Calculated properties

Formula	Case	Theory	Remark	Result
HNMe2 adsorbed on Mo(110), with half a layer of O in threefold hollows (2×1)	coverage 0.89 per nm², intact	r2SCAN+rVV10	-	deformation energy of the surface 0.26 eV; deformation energy of the adsorbate 0.05 eV; interaction energy of the deformed adsorbate and surface -1.73 eV; nonlocal dispersion term of the adsorption energy -0.39 eV
AlMe2(OiPr) adsorbed on hydroxylated monoclinic HfO2(-111), with 2.3 terminal OH and 2.3 bridging OH per nm²	coverage 0.76 per nm², intact	rev-vdW-DF2//r2SCAN+rVV10	not checked against measurements; counts from the monomer, though the vapour can be largely dimers	adsorption energy (negative if bound) -2.63 eV
amorphous InGaZnO4 generated with a cooling rate of 3 K/ps	O atom (bonded to 2 In and 1 Ga; 2.03 Å from the defect) at interstitial H (charge +1; as a hydroxyl; nearest metals Ga at 2.3 Å, Ga at 2.4 Å, In at 2.6 Å, Ga at 3.0 Å and Ga at 3.0 Å)	r2SCAN meta-GGA	such values missed their lab check; a learned potential made the glass	quadrupole coupling C_Q of ¹⁷O 4.36 MHz; field-gradient asymmetry η 0.52
Hf(MeCp)2Me(OMe) adsorbed on amorphous SiO2 with 4.1 F per nm²	coverage 0.69 per nm², intact	r2SCAN+rVV10	partly dissociated, with a bond stretched by over 18%; one small patch, and a learned potential made the glass; the surface is metastable, as it has a lower form	deformation energy of the surface 3.07 eV; deformation energy of the adsorbate 1.63 eV; interaction energy of the deformed adsorbate and surface -5.56 eV; nonlocal dispersion term of the adsorption energy -0.69 eV
neutral Tc atom interacting with a second neutral Tc atom in vacuum	lowest electronic state found, relative to the separate atoms	scalar-relativistic MP2	not checked against measurements	interaction energy (1 Å apart) 177.2 eV; interaction energy (1.1 Å apart) 103.4 eV; interaction energy (1.2 Å apart) 58.90 eV; interaction energy (1.3 Å apart) 31.35 eV
bare Ru(0001)	reaction [C5H6O2]H* + HfCp(NMe2)3 → [C5H6O2]Hf(C5H5)(NMe2)2* + HNMe2 (HfCp(NMe2)3 = (cyclopentadienyl)tris(dimethylamido)hafnium) at a full inhibitor layer of acetylacetone (enol) (bound by Hacac → C5H7O2* + ½ H2; 2.5 per nm²), 1.57 nm² cell	r2SCAN+rVV10	-	reacting H-N distance at the transition state 1.39 Å; reacting Hf-O distance at the transition state 4.17 Å; reacting O-H distance at the transition state 1.16 Å; reacting Hf-N distance at the transition state 2.16 Å
Si(100)-(2×1), with one Cl on each dimer atom	removal of one surface atom as SiCl(g), 1.18 nm² cell	HSE06//r2SCAN+rVV10	not checked against measurements; an upper bound	removal energy (at the easiest site found, with any ligands taken from the surface) 6.00 eV
amorphous In-Ga-Zn oxide (In:Ga:Zn = 2:1:2)	Ga atom (bonded to 5 O; 2.60 Å from the defect) at interstitial H (charge -1; as a hydroxyl; nearest metals Ga at 2.5 Å, Ga at 2.6 Å, Zn at 2.7 Å, Zn at 2.7 Å and Zn at 3.0 Å)	r2SCAN meta-GGA	not checked against measurements; a learned potential made the glass; it may ionize in a larger cell; metals trap two of the electrons, and in HSE06 such forms are almost never as stable as charge +1; includes a lasting rearrangement of the glass; without the cell's charged background, about 0.2 eV higher per unit of positive charge; with the core hole its sign may differ	initial-state Ga 1s binding-energy shift (relative to its element's mean in the defect-free film) 0.09 eV; initial-state Ga 1s binding-energy shift (relative to the same atom without the defect) 0.17 eV
β-Si3N4(0001) functionalized with NH2 at 6.0/nm² and NH at 6.0/nm²	band of the Si-N stretch of NH bonded to Hf and Si (mixed with the motion of the slab's own bonds; one mode per cell) at the reacting site after the step N-H* + HfCp(NMe2)3 → N-Hf(C5H5)(NMe2)2* + HNMe2, 1.5 nm² cell	DFT (PBEsol)	such values missed their lab check in r2SCAN+rVV10; the product may have lower forms	harmonic wavenumber 868 cm-1
RuAl(110) (clean surface)	surface Ru atom (bonded to 6 Al and 4 Ru, and to O of the adsorbate; level with the adsorbate-free surface's top heavy atom) beside intact adsorbed Ti(OMe)4, coverage 1.00 per nm²	PBEsol ΔSCF on r2SCAN+rVV10 geometries	its lab check passed, but had no case like this	core-level Ru 3d5/2 binding-energy shift (relative to the substrate's own line) 0.18 eV
amorphous Ta2O5 with 4.7 OH per nm²	reaction [C6H5N]H* + MoO2Cl2 → [C6H5N]MoOCl2(OH)* at a full inhibitor layer of aniline (bound by aniline + OH* → C6H6N* + H2O; 3.9 per nm²), 1.27 nm² cell	r2SCAN+rVV10	one patch of a glass that a learned potential made; the slab has a lower form	reacting H-O distance at the transition state 1.16 Å; reacting Mo-N distance at the transition state 2.40 Å; reacting N-H distance at the transition state 1.40 Å